{"compound": "PtZrSe2Te2", "space_group": "P3m1", "system": "neutral Zr-on-Pt antisite defect (Zr_{Pt}) (next to 3 Se and 3 Te), vs. pure elements, 36 atoms/cell", "method": "rVV10", "formation energy [eV]": -1.23}
{"compound": "Mg2TeCl2", "space_group": "C2/m", "method": "DFT-LDA", "volume [Å³/atom]": 23.1}
{"compound": "Ti2Si", "space_group": "I4/mcm", "system": "(100) surface, 9.1 Å film", "method": "HSE", "density of states within about 0.2 eV of the Fermi level [states/eV per atom]": 0.486}
{"compound": "(100) Al2GaIn2Sb5 surface", "space_group": "I-4m2", "system": "d_slab = 4.5 Å", "method": "PBEsol+D3", "electron affinity [eV]": 3.77}
{"compound": "(100) K4OBr2 surface", "space_group": "I4/mmm", "system": "d_slab = 10.2 Å", "method": "HSE", "calculated smallest direct gap [eV]": 2.179}
{"compound": "(010) Cd3Mg2Se2Te3 surface", "space_group": "Imm2", "system": "d_slab = 6.7 Å", "method": "r²SCAN", "electron affinity [eV]": 3.81}
{"compound": "Fe5Co2Rh", "space_group": "I4/mmm", "method": "DFT-LDA", "density of states within about 0.4 eV of the Fermi level [states/eV per atom]": 0.913, "spin polarisation near the Fermi level [%]": -40.43, "shear modulus (Hill average) [GPa]": 103.1, "Young's modulus (Hill average) [GPa]": 270.1, "highest zone-centre vibration of the computed cell [cm⁻¹]": 337.2, "largest spin moment on one atom [μB]": 2.724}
{"compound": "(101) Ni2PdCo3 surface", "space_group": "P4/mmm", "system": "d_slab = 7.3 Å", "method": "HISS", "net magnetic moment [μB/atom]": 1.38}
{"compound": "Ga4Ti2Sc", "space_group": "I4/mmm", "system": "neutral Sc-on-Ga antisite defect (Sc_{Ga}), 28-atom supercell", "method": "r²SCAN", "mean outward shift of the defect site's first shell of neighbours [Å]": 0.051, "largest shift of a host atom [Å]": 0.215}
{"compound": "M-type yttrium tantalate", "system": "Y-site Na (Na_{Y}), site fraction 1/4", "method": "r²SCAN", "net spin moment of the cell [μB]": 2, "largest spin moment on one atom [μB]": 0.472}
{"compound": "Sn3MgO4", "space_group": "C2/m", "system": "free-standing 2D crystal, layer count 2", "method": "MACE-MPA-0+D3(BJ) (machine-learned potential)", "cleavage energy [J/m2]": 0.54}
{"compound": "Ru2AlSi", "space_group": "P4/mmm", "method": "GGA-PBEsol", "formation energy [eV/atom]": -0.75}
{"compound": "Pd3Sb2", "space_group": "Ibam", "system": "neutral native Pd interstitial (Pd_{i}), 30-atom cell, Pd-rich growth conditions", "method": "HSE", "remark": "doubtful: it includes the strain energy of another functional's geometry", "formation energy [eV]": 0.04}
{"compound": "BiCo2O6", "space_group": "P-31m", "method": "PET-OMat-S (machine-learned potential)", "remark": "without LO-TO splitting", "highest zone-center phonon frequency [cm-1]": 596}
{"compound": "Zn5Rh2La", "space_group": "Immm", "system": "Zn-site Ag (Ag_{Zn}) (9-fold site), site fraction 1/20", "method": "WC", "remark": "doubtful: it includes the strain energy of another functional's geometry", "substitution energy [eV]": 0.52}
{"compound": "TiZrCSe", "space_group": "P63mc", "system": "C-site B (B_{C}), site fraction 1/8", "method": "r²SCAN", "substitution energy [eV]": 0.64}
{"compound": "IrSrGe3", "space_group": "I4mm", "system": "neutral missing Ir atom (v_{Ir}), 25-atom supercell", "method": "vdW-DF2", "density of states within about 0.4 eV of the Fermi level [states/eV per atom]": 0.381}
{"compound": "Mo5WN6", "space_group": "R32", "system": "neutral missing Mo atom (v_{Mo}) (site 3 of 3), 48-atom supercell", "method": "HISS", "density of states within about 0.4 eV of the Fermi level [states/eV per atom]": 0.399}
{"compound": "LaPdAuIn", "space_group": "R3m", "system": "Li substituting for Au, 1 in 8", "method": "MACE-MPA-0 (machine-learned potential)", "substitution energy [eV]": 0.55}
{"compound": "(100) ordered Ga0.6Al0.4P surface", "space_group": "C2", "system": "d_slab = 12.9 Å", "method": "HISS", "calculated band gap [eV]": 2.13}
{"compound": "(0001) Cu3Pd3Cr surface", "space_group": "P63/m", "system": "d_slab = 6.6 Å", "method": "HSE", "remark": "not the ground state", "calculated band gap [eV]": 0.00}
{"compound": "RhMg2Ca", "space_group": "Pnma", "system": "neutral missing Ca atom (v_{Ca}), vs. pure elements, 32 atoms/cell", "method": "r²SCAN", "formation energy [eV]": 2.16}
{"compound": "TaScCa2O6", "space_group": "Fm-3m", "method": "r²SCAN", "volume [Å³/atom]": 12.9}
{"compound": "(010) AlMnB surface", "space_group": "C2/m", "system": "d_slab = 5.8 Å", "method": "r2SCAN+rVV10", "remark": "doubtful: it includes the strain energy of another functional's geometry", "surface energy [J/m2]": 2.32}